1. monoclinic Bi1 Br1 Cl1 O4 Sb1 Sr2 (Pm): PBEsol cell volume per atom 21.7 Å³/atom
2. monoclinic Hf1 Nb2 Te6 (C2/m): rVV10 cell volume per atom 28.5 Å³/atom
3. monoclinic Al2 Ga1 In3 N6 (C2): PET-OMat-S+D3(BJ) (machine-learned potential) cell volume per atom 13.0 Å³/atom
4. hexagonal As1 Na1 Rb2 (P6$_3$/mmc): HSE06 cell volume per atom 36.4 Å³/atom